First-principles data

Crystal  System  Functional  Remark  Transition level above valence band of monolayer WS2 (+2/+1) [eV]
an O vacancy near the interface of amorphous HfO2 on monolayer WS2  1.1 Å into the amorphous HfO2 from interface 1, at a site bonded to 2 Hf  TASK  one site in one model; one charge is only metastable; the defect moves or rebonds away from this site; a lower structure may be missing; the same calculation in HSE06 missed its lab check  3.73